Hf3 N1 Zr3 (R3, no. 146) by PBEsol, fully quasi-harmonic => PBEsol orientation-averaged coefficient of linear thermal expansion α at room temperature in the full quasiharmonic approximation 6.6 ppm/°C
B1 Sc3 Sn1 (Pm3̄m, no. 221) by PBEsol, fully quasi-harmonic => PBEsol orientation-averaged coefficient of linear thermal expansion α at room temperature in the full quasiharmonic approximation 9.4 ppm/°C
Ga2 Mg5 Pb1 (I4/mcm, no. 140) by PBEsol => PBEsol orientation-averaged coefficient of linear thermal expansion α at room temperature in the full quasiharmonic approximation 22.8 ppm/°C, PBEsol percentage of the other modes' thermal expansion cancelled at room temperature by phonons that stiffen on expansion 0.0 %, adiabatic compression heating coefficient at room temperature calculated with PBEsol 9.9 K/GPa
B2 YbZn by PBEsol => PBEsol orientation-averaged coefficient of linear thermal expansion α at room temperature in the full quasiharmonic approximation 18.1 ppm/°C, PBEsol percentage of the other modes' thermal expansion cancelled at room temperature by phonons that stiffen on expansion 1 %, absolute value of the temperature derivative of pressure at constant volume and 300 K, calculated with PBEsol 2.47 MPa/K
tetragonal perovskite SrNbO₃ (I4/mcm, no. 140) by PBEsol, fully quasi-harmonic => PBEsol orientation-averaged coefficient of linear thermal expansion α at room temperature in the full quasiharmonic approximation 9.8 ppm/°C
HfAuAl (F-43m) by PBEsol => PBEsol orientation-averaged coefficient of linear thermal expansion α at room temperature in the full quasiharmonic approximation 7.6 ppm/°C, absolute ratio of negative- to positive-Grüneisen mode contributions to thermal expansion at room temperature (PBEsol) 0.0 %
Ir2 P2 Sc1 (P3̄m1, no. 164) by PBEsol => PBEsol orientation-averaged coefficient of linear thermal expansion α at room temperature in the full quasiharmonic approximation 8.4 ppm/°C, PBEsol percentage of the other modes' thermal expansion cancelled at room temperature by phonons that stiffen on expansion 0.0 %, magnitude of the average linear CTE at room temperature from PBEsol 8.0 ppm/°C
CaOs₄Sb₁₂ skutterudite by PBEsol => PBEsol orientation-averaged coefficient of linear thermal expansion α at room temperature in the full quasiharmonic approximation 11.2 ppm/°C, absolute ratio of negative- to positive-Grüneisen mode contributions to thermal expansion at room temperature (PBEsol) 1 %
Ge1 Li1 (I4₁/a, no. 88) by PBEsol => PBEsol orientation-averaged coefficient of linear thermal expansion α at room temperature in the full quasiharmonic approximation 22.4 ppm/°C, PBEsol percentage of the other modes' thermal expansion cancelled at room temperature by phonons that stiffen on expansion 0.0 %, bulk modulus at 0 K times the square of the mean linear thermal expansion coefficient at room temperature (PBEsol) 17.7 J/(m³ K²)
Ge12 Pt4 Y1 (Im3̄, no. 204) by PBEsol => PBEsol orientation-averaged coefficient of linear thermal expansion α at room temperature in the full quasiharmonic approximation 15.4 ppm/°C, PBEsol percentage of the other modes' thermal expansion cancelled at room temperature by phonons that stiffen on expansion 7 %
In1 Mo3 Te3 (P6₃/m, no. 176) by PBEsol => PBEsol orientation-averaged coefficient of linear thermal expansion α at room temperature in the full quasiharmonic approximation 27.2 ppm/°C, PBEsol percentage of the other modes' thermal expansion cancelled at room temperature by phonons that stiffen on expansion 0.0 %, adiabatic compression heating coefficient at room temperature calculated with PBEsol 11.6 K/GPa
HoPd2Ge2 (P4/nmm) by PBEsol => PBEsol orientation-averaged coefficient of linear thermal expansion α at room temperature in the full quasiharmonic approximation 14.2 ppm/°C, absolute ratio of negative- to positive-Grüneisen mode contributions to thermal expansion at room temperature (PBEsol) 0.0 %
Cu6 P2 S1 (Immm, no. 71) by PBEsol => PBEsol orientation-averaged coefficient of linear thermal expansion α at room temperature in the full quasiharmonic approximation 22.8 ppm/°C, PBEsol percentage of the other modes' thermal expansion cancelled at room temperature by phonons that stiffen on expansion 0.0 %
SmHfN2 (R-3m) by PBEsol => PBEsol orientation-averaged coefficient of linear thermal expansion α at room temperature in the full quasiharmonic approximation 7.3 ppm/°C, PBEsol percentage of the other modes' thermal expansion cancelled at room temperature by phonons that stiffen on expansion 0.0 %, magnitude of the average linear CTE at room temperature from PBEsol 7.0 ppm/°C
RbLiS (P4/nmm) by PBEsol, fully quasi-harmonic => PBEsol orientation-averaged coefficient of linear thermal expansion α at room temperature in the full quasiharmonic approximation 35.5 ppm/°C
B2 Mo1 Ta2 (P4/mbm, no. 127) by PBEsol, fully quasi-harmonic => PBEsol orientation-averaged coefficient of linear thermal expansion α at room temperature in the full quasiharmonic approximation 4.9 ppm/°C
BaC6 (P6/mmm) by PBEsol => PBEsol orientation-averaged coefficient of linear thermal expansion α at room temperature in the full quasiharmonic approximation 4.5 ppm/°C, PBEsol percentage of the other modes' thermal expansion cancelled at room temperature by phonons that stiffen on expansion 12 %
Cu2 Ga1 Li1 Zn2 (P3̄m1, no. 164) by PBEsol => PBEsol orientation-averaged coefficient of linear thermal expansion α at room temperature in the full quasiharmonic approximation 25.6 ppm/°C, absolute ratio of negative- to positive-Grüneisen mode contributions to thermal expansion at room temperature (PBEsol) 0.0 %
B6 Fe2 Th1 (Immm, no. 71) by PBEsol => PBEsol orientation-averaged coefficient of linear thermal expansion α at room temperature in the full quasiharmonic approximation 6.0 ppm/°C, PBEsol percentage of the other modes' thermal expansion cancelled at room temperature by phonons that stiffen on expansion 0.0 %
TiAlSi (Cmcm) by PBEsol => PBEsol orientation-averaged coefficient of linear thermal expansion α at room temperature in the full quasiharmonic approximation 10.8 ppm/°C, PBEsol percentage of the other modes' thermal expansion cancelled at room temperature by phonons that stiffen on expansion 0.0 %
BaAu4Sn12 (Im-3) by PBEsol => PBEsol orientation-averaged coefficient of linear thermal expansion α at room temperature in the full quasiharmonic approximation 13.6 ppm/°C, PBEsol percentage of the other modes' thermal expansion cancelled at room temperature by phonons that stiffen on expansion 1 %
LaTcSi3 (I4mm) by PBEsol, fully quasi-harmonic => PBEsol orientation-averaged coefficient of linear thermal expansion α at room temperature in the full quasiharmonic approximation 8.9 ppm/°C
Cu1 P2 Si2 (I4₁/amd, no. 141) by PBEsol => PBEsol orientation-averaged coefficient of linear thermal expansion α at room temperature in the full quasiharmonic approximation 3.4 ppm/°C, PBEsol percentage of the other modes' thermal expansion cancelled at room temperature by phonons that stiffen on expansion 42 %
Ga8 Rh3 Yb3 (Immm, no. 71) by PBEsol => PBEsol orientation-averaged coefficient of linear thermal expansion α at room temperature in the full quasiharmonic approximation 15.9 ppm/°C, PBEsol percentage of the other modes' thermal expansion cancelled at room temperature by phonons that stiffen on expansion 0.0 %, mismatch in average coefficient of linear thermal expansion (CLTE) at room temperature against a reference of 21 × 10⁻⁶/K (PBEsol) 6.4 ppm/°C
Ba3 Sr1 (P6₃/mmc, no. 194) by PBEsol => PBEsol orientation-averaged coefficient of linear thermal expansion α at room temperature in the full quasiharmonic approximation 21.4 ppm/°C, PBEsol percentage of the other modes' thermal expansion cancelled at room temperature by phonons that stiffen on expansion 0.0 %
Hg4 Pd2 Pr1 Tl3 (I4̄m2, no. 119) by PBEsol => PBEsol orientation-averaged coefficient of linear thermal expansion α at room temperature in the full quasiharmonic approximation 21.9 ppm/°C, absolute ratio of negative- to positive-Grüneisen mode contributions to thermal expansion at room temperature (PBEsol) 0.0 %
ZrTaN2 (P63/mmc) by PBEsol, fully quasi-harmonic => PBEsol orientation-averaged coefficient of linear thermal expansion α at room temperature in the full quasiharmonic approximation 6.1 ppm/°C
La4 Rh3 (I4̄3d, no. 220) by PBEsol => PBEsol orientation-averaged coefficient of linear thermal expansion α at room temperature in the full quasiharmonic approximation 12.9 ppm/°C, PBEsol percentage of the other modes' thermal expansion cancelled at room temperature by phonons that stiffen on expansion 0.0 %, mismatch of mean α_L(300–1000 K) with 8 × 10⁻⁶ K⁻¹ (DFT-PBEsol) 4.3 ppm/°C
filled skutterudite EuRu₄P₁₂ by PBEsol => PBEsol orientation-averaged coefficient of linear thermal expansion α at room temperature in the full quasiharmonic approximation 6.7 ppm/°C, PBEsol percentage of the other modes' thermal expansion cancelled at room temperature by phonons that stiffen on expansion 0.0 %
TmTl (Pm-3m) by PBEsol, fully quasi-harmonic => PBEsol orientation-averaged coefficient of linear thermal expansion α at room temperature in the full quasiharmonic approximation 19.5 ppm/°C
Nb2 Sb3 Sn1 (Fmm2, no. 42) by PBEsol => PBEsol orientation-averaged coefficient of linear thermal expansion α at room temperature in the full quasiharmonic approximation 10.0 ppm/°C, PBEsol percentage of the other modes' thermal expansion cancelled at room temperature by phonons that stiffen on expansion 0.0 %
Hf1 Os1 P1 (P6̄2m, no. 189) by PBEsol, fully quasi-harmonic => PBEsol orientation-averaged coefficient of linear thermal expansion α at room temperature in the full quasiharmonic approximation 8.6 ppm/°C